## Ruddlesden-Popper Sr3Fe2O6 (001) [#139], top layer O, then Sr, from the bulk band edges
r²SCAN+U results
VBM depth below vacuum: 4.3 eV

## Be2Ge2AsP3 (001) [#5], top layer a half layer of As, then Be, from the bulk band edges
HSE06 results
VBM depth below vacuum: 5.0 eV

## Ba3LaIrO6 [R-3c], (11-20) surface, ending in 2 Ba over 2 O, from the bulk band edges
HSE06 results
VBM depth below vacuum: 2.8 eV

## BaSnS3 [Pnma], (011) surface, ending in Ba over S, from the bulk band edges
HSE06 results
VBM depth below vacuum: 5.6 eV

## tetragonal lanthanum oxyfluoride (001) [#129], top layer a half layer of F, then La, from the bulk band edges
HSE06 results
VBM depth below vacuum: 7.6 eV

## BaZnCl4 (010) [#60], top layer 2 Cl, then Ba, from the bulk band edges
HSE06 results
VBM depth below vacuum: 8.3 eV

## Ge [P43212], (100) surface, ending in Ge over Ge, Ge and Ge, from the bulk band edges
r2SCAN results
VBM depth below vacuum: 4.9 eV
expt.: Ge (phase not stated): ionisation energy 4.8 eV (photothreshold)

## Ba3SrF8 (110) [#139], top layer Ba2F4, then BaSrF4, from the bulk band edges
HSE06 results
VBM depth below vacuum: 8.0 eV

## Ba2ZnBi2 [Ibam], (110) surface, ending in Ba over Bi, from the bulk band edges
HSE06 results
VBM depth below vacuum: 2.6 eV

## B [Pnnm], (010) surface, ending in B (out of 3 B) over 2 B (out of 3 B), 2 B, 2 B, 2 B, 2 B, 3 B, 3 B and 2 B, from the bulk band edges
HSE06 results
VBM depth below vacuum: 6.3 eV

## magnesium hexafluorostannate (01-12) [#148], top layer a half layer of F, then 2 F and MgSn, from the bulk band edges
r2SCAN results
VBM depth below vacuum: 11.4 eV

## cubic barium stannate (100), top layer SnO2, then BaO, from the bulk band edges
r2SCAN results
VBM depth below vacuum: 6.0 eV
expt.: BaSnO3 (Pm-3m): ionisation energy 7.01 eV

## K2CuNbS4 (001) [#70], top layer K, then 2 S, from the bulk band edges
r²SCAN+rVV10 results
VBM depth below vacuum: 4.8 eV

## SRO (20-1) [#8], top layer SrO, then 2 O, from the bulk band edges
r2SCAN results
VBM depth below vacuum: 3.8 eV

## strontium metaborate (001) [#60], top layer O, then B, from the bulk band edges
r2SCAN results
VBM depth below vacuum: 6.4 eV

## GaRuF6 [R-3], (11-20) surface, ending in 2 F over F, from the bulk band edges
HSE06 results
VBM depth below vacuum: 8.6 eV

## Al2O3 [Pna21], (010) surface, ending in O over half a plane of O and Al, from the bulk band edges
r2SCAN results
VBM depth below vacuum: 8.3 eV

## C6H6CuN5 [Pmmn], (011) surface, ending in 3 H (out of CuH5) over C, N (out of C2NH), C, C2H (out of C2NH), 2 N, N, half a plane of C, CuH2 (out of CuH5) and C, from the bulk band edges
r²SCAN+rVV10 results
VBM depth below vacuum: 3.9 eV

## Pr2Ta2O7Cl2 (40-1) [#12], top layer Cl, then O, from the bulk band edges
HSE06 results
remark: 4f levels left out
VBM depth below vacuum: 8.1 eV

## SrMgGe (001) [#62], top layer Sr, then Ge, from the bulk band edges
HSE06 results
VBM depth below vacuum: 2.2 eV

## Ca5Se4S (105) [#71], top layer Ca5Se4S, then Ca5Se4S, from the bulk band edges
r²SCAN+rVV10 results
VBM depth below vacuum: 4.9 eV

## orthorhombic CsCaI3 [Pnma], (010) surface, ending in half a plane of CsI over I, from the bulk band edges
HSE06 results
VBM depth below vacuum: 6.3 eV

## In3GaSb4 [I-42m], (101) surface, ending in Sb over In, from the bulk band edges
r²SCAN+rVV10 results
VBM depth below vacuum: 4.6 eV

## ZnAlON (010) [#29], top layer ZnO, then AlN, from the bulk band edges
r2SCAN results
VBM depth below vacuum: 5.9 eV

## Ag3FeV2O8 (001) [#15], top layer a half layer of Ag, then O, from the bulk band edges
HSE06 results
VBM depth below vacuum: 6.5 eV

## AsS2 (-111) [#2], top layer AsS, then S, from the bulk band edges
HSE06 results
VBM depth below vacuum: 5.9 eV

## gallium metaphosphate (100) [#14], top layer 2 O, then Ga, from the bulk band edges
r2SCAN results
VBM depth below vacuum: 8.5 eV

## InTeS (010) [#14], top layer InTe, then 2 S, from the bulk band edges
r²SCAN+rVV10 results
VBM depth below vacuum: 4.9 eV

## iron(III) fluoride (111) [#221], top layer a half layer of F, then Fe, from the bulk band edges
r²SCAN+U results
VBM depth below vacuum: 11.2 eV

## Ag2GaAlSe4 (110) [#82], top layer Se, then AgGa, from the bulk band edges
r²SCAN+rVV10 results
VBM depth below vacuum: 5.8 eV

## Ti2O(PO4)2 [P-1], (101) surface, ending in O over O, P, 2 O, OP and 2 O, from the bulk band edges
r2SCAN results
VBM depth below vacuum: 10.5 eV

## Y3Si2O8Cl (010) [#62], top layer O, then YO, from the bulk band edges
r2SCAN results
VBM depth below vacuum: 7.7 eV